Simulation summary

At the PBEsol level, a Co<sub>B</sub> center in cubic BN (with 6.25% cobalt) shows a net spin moment of the cell of 2 μB and a largest spin moment on one atom of 1.294 μB.
According to HISS, a (1 0 0) slab of Ti-Co-Cu compound Ti<sub>2</sub>Co<sub>2</sub>Cu (#127) (10.0 Å thick) has a work function of 3.80 eV.
At the PBE0 level, a neutral O<sub>i</sub> center in TiAgF<sub>6</sub> (titanium silver fluoride) (#2) (32 atoms/cell) shows a theoretical gap between filled and empty levels of 3.077 eV, a net spin moment of the cell of 4 μB and a largest spin moment on one atom of 0.704 μB.
According to HISS, Sc<sub>5</sub>As<sub>2</sub>Se<sub>2</sub> (#64) has a density of states within about 0.4 eV of the Fermi level of 0.549 states/eV per atom.
According to r2SCAN, a (0 0 1) slab of Cu<sub>4</sub>MnSe<sub>4</sub> (copper manganese selenide) (#121) (22.2 Å thick) has a theoretical band gap of 0.00 eV.
According to PET-OMat-S+D3(BJ) (machine-learned potential), the Ru-Al-Ga compound RuAlGa (#43) has a bulk modulus of 175 GPa.
At the PBEsol level, a neutral Mg<sub>Cu</sub> center in Mg-Sc-Cu-Zn compound MgScCuZn (#216) (32-atom simulation cell, with respect to the elemental phases) shows a formation energy of 0.59 eV.
At the HSE06 level, a Zr<sub>Ta</sub> center in Ta-Nb-Ru compound TaNb<sub>2</sub>Ru<sub>5</sub> (#55) (1 of 4 replaced) (remark: doubtful: it includes the strain energy of another functional's geometry) shows a substitution energy of 0.37 eV.
At the optB86b-vdW level, a (001) thin film of LaIrGe<sub>2</sub> (lanthanum iridium germanide) (about 9 Å thick, with platinum in place of the outermost iridium) shows a work function of 4.09 eV.
According to HSE06, a neutral V<sub>Se</sub> center (site 4 of 5) in Cd<sub>2</sub>Zn<sub>3</sub>Se<sub>5</sub> (cadmium zinc selenide) (#160) (40 atoms/cell) has a mean outward shift of the defect site's first shell of neighbours of -0.279 Å and a largest shift of a host atom of 0.523 Å.
At the MACE-MPA-0 (machine-learned potential) level, the V-Co compound VCo<sub>3</sub> (#221) shows a formation energy of -0.17 eV/atom.
At the r2SCAN level, VZn2Ga (P4/mmm) shows a lattice constant a of 3.755 Å and a lattice constant c of 3.884 Å.
According to r2SCAN+D3(BJ), a neutral V<sub>Mo</sub> center (next to 6 S) in TiMo<sub>3</sub>S<sub>6</sub>Se<sub>2</sub> (#25) (24 atoms/cell) (remark: doubtful: the cell, or its vacuum, may be too small for this result) has a density of states within about 0.4 eV of the Fermi level of 0.193 states/eV per atom.
According to sX-LDA, SrH<sub>2</sub>PbO<sub>2</sub>Br<sub>2</sub> (#8) has a theoretical band gap of 3.89 eV.
According to PBEsol, a (1 1 0) slab of W-Mo compound WMo<sub>9</sub> (#123) (8.9 Å thick) (remark: doubtful) has a density of states within about 0.2 eV of the Fermi level of 0.959 states/eV per atom.
According to HSE06, a Si<sub>Ga</sub> center (site 1 of 2) in Ga<sub>2</sub>Al<sub>4</sub>P<sub>3</sub>As<sub>3</sub> (#156) (1 of 8 replaced) has a theoretical gap between filled and empty levels of 0.000 eV.
According to optB86b-vdW, a Sn<sub>Co</sub> center in Ta-Co compound TaCo<sub>2</sub> (#227) (1 of 16 replaced) has a density of states within about 0.4 eV of the Fermi level of 1.339 states/eV per atom, a net spin moment of the cell of 0.004 μB and a largest spin moment on one atom of 0.003 μB.
According to HSE06+D3(BJ), Mo<sub>4</sub>S<sub>2</sub>Se<sub>5</sub>Te (#6) has a theoretical widest gap near the Fermi level of 1.178 eV and a theoretical gap between filled and empty levels of 1.178 eV.
According to N12, Sr2ZrS2Te2 (I4/mmm) has a volume of 28.6 Å³/atom.
According to PBEsol, a (1 0 0) slab of SrNiSi<sub>3</sub> (strontium nickel silicide) (#107) (6.2 Å thick) has a work function of 3.89 eV.
At the r2SCAN+rVV10 level, a (1 0 0) slab of HfMn<sub>2</sub>P<sub>2</sub> (hafnium manganese phosphide) (#139) (3.8 Å thick) shows a density of states within about 0.2 eV of the Fermi level of 0.604 states/eV per atom, a spin polarisation near the Fermi level of -14.16 % and a largest spin moment on one atom of 3.637 μB.
At the N12-SX level, As substituting for O (site 1 of 4) in La2TaNbO8 (C2) (1 in 16) (remark: doubtful) shows a theoretical widest gap near the Fermi level of 1.635 eV.
According to HSE06, a (1 0 0) slab of Zr-Al compound Zr<sub>3</sub>Al<sub>2</sub> (#136) (3.8 Å thick) has a density of states within about 0.2 eV of the Fermi level of 0.947 states/eV per atom.
At the OFR2 level, a neutral V<sub>Sc</sub> center (next to 1 As, 2 Se and 3 Te) in Sc<sub>6</sub>As<sub>2</sub>Te<sub>3</sub>Se (#12) (36 atoms/cell) shows a density of states within about 0.4 eV of the Fermi level of 0.478 states/eV per atom.
According to HSE06, the (100) surface of NbW4 (C2/m) (13.0 Å film) has a density of states within about 0.2 eV of the Fermi level of 0.434 states/eV per atom.
At the HSE12s level, a (0 1 0) slab of ScAlO<sub>3</sub> (scandium aluminum oxide) (#11) (6.5 Å thick) shows an ionization potential of 6.60 eV.
At the MACE-MPA-0 (machine-learned potential) level, TiNbGe2Si2 (C2) shows a shear modulus (Hill average) of 111.5 GPa, a Young's modulus (Hill average) of 275.3 GPa, a Poisson's ratio (Hill average) of 0.234, a longitudinal speed of sound in a polycrystal of 7.212 km/s, a transverse speed of sound in a polycrystal of 4.249 km/s and an elastic Debye temperature of 564.3 K.
At the PBEsol level, a neutral V<sub>Si</sub> center (site 3 of 5) in Si<sub>5</sub>C<sub>3</sub> (#156) (32 atoms/cell) shows a density of states within about 0.4 eV of the Fermi level of 0.109 states/eV per atom.
According to r2SCAN, a neutral V<sub>B</sub> center in Cr<sub>5</sub>B<sub>2</sub>Ge (#140) (32-atom simulation cell, with respect to the elemental phases) has a formation energy of 2.30 eV.
At the r2SCAN level, BaGa<sub>4</sub>O<sub>7</sub> (barium gallium oxide) (#15) shows a lattice constant a of 13.66 Å, a lattice constant b of 9.410 Å, a lattice constant c of 5.786 Å and a β of the conventional cell of 104.6 °.
At the LAK level, a neutral Pt<sub>In</sub> center in Pt<sub>4</sub>InP (platinum indium phosphide) (#123) (24-atom simulation cell, with respect to the elemental phases) (remark: doubtful: it includes the strain energy of another functional's geometry) shows a formation energy of 1.82 eV.
At the rVV10 level, Pb substituting for W in 2H-WS2 (P63/mmc) (1 in 8) (remark: doubtful: the moment doesn't fit the electron count, so bands are partly filled on this k-mesh) shows a theoretical gap between filled and empty levels of 0.000 eV.